At the PBEsol level, Au1 Fe1 Rh1 (P4/nmm) shows a near-Fermi-level density of states (DOS, window half-width ≈ 0.2 eV) of 1.033 states/eV per atom, a spin polarization near the Fermi level of -11.43 %, a largest local spin magnetic moment μ_spin of 2.744 Bohr magnetons, a magnetocrystalline anisotropy energy (MAE, easy axis positive) of 0.147 meV atom⁻¹, a magnetocrystalline anisotropy energy density (positive for an easy axis) of 1.668 MJ/m³ and a mL (most magnetic element) of 0.053 Bohr magnetons.